silver titanium bromide (Ag₂TiBr₆) [R-3, No. 148] | r2SCAN+rVV10 | volume per atom: 27 A^3/atom